## tetragonal Ba₂FeNbO₆ (barium ferroniobate) [#123]
DFT (LDA) results
net magnetic moment: 0.39 μB per atom

## tetragonal gadolinium lanthanum boride (Gd₃LaB₂₄) [#123]
PBE+U results
net magnetic moment: 0.76 μB per atom

## ErGa3 [Pm-3m], at 5 GPa
DFT-PBEsol results
net magnetic moment: 0.61 μB per atom

## MoTa2VO8 [Cm]
HSEsol results
net magnetic moment: 0.25 μB per atom

## NiAs-type MnO [P63/mmc]
DFT-PBEsol results
net magnetic moment: 0.00 μB per atom

## CoPt2NiV4 [Pm]
revPBE results
net magnetic moment: 0.43 μB per atom

## hexagonal MnNiAl intermetallic [#194], uniaxial strain ∥ [11̄00]: +1%
DFT (LDA) results
net magnetic moment: 1.05 μB per atom

## FeTiSbO6 [P42nm]
PBE+U results
net magnetic moment: 0.00 μB per atom

## tetragonal lutetium iron aluminum oxide (LuFeAl₂O₆) [#123], 2.5 GPa
DFT-PBE results
net magnetic moment: 0.50 μB per atom

## NiPO3, sheet
DFT-r2SCAN results
remark: not the ground state
net magnetic moment: 0.40 μB per atom

## monoclinic lithium silver rhodium oxide (LiAg₃Rh₂O₆) [#12], uniaxial [001] strain of +4.5%, laterally clamped
DFT-PBE results
remark: doubtful: the smearing may have much effect on the result
net magnetic moment: 0.17 μB per atom

## tetragonal rubidium copper scandium nitride (RbCuScN₂) [#115], uniaxial [100] strain of +3%, laterally clamped
DFT-PBEsol results
net magnetic moment: 0.00 μB per atom